Calculated properties

[MACE-MPA-0 (machine-learned potential)] tetragonal WAl4 (space group I4/m, no. 87), vanadium at the W position, 1 out of 5: ΔE_sub = 0.02 eV
[MACE-MPA-0+D3(BJ) (machine-learned potential)] GeSSe, neutral Se monovacancy in a sheet, 36-atom supercell, elemental reference states: ΔEf = 0.35 eV
[DFT-LDA] trigonal LiBaP (space group P31m, no. 157), C at the P position (next to 3 Ba and 6 Li), 1 out of 9 (remark: doubtful: it includes the strain energy of another functional's geometry): ΔE_sub = 5.35 eV
[r2SCAN meta-GGA] orthorhombic ordered Hf0.5Zr0.5N(100) surface (space group Pmmn, no. 59), d_slab = 9.4 Å: work function Φ = 3.95 eV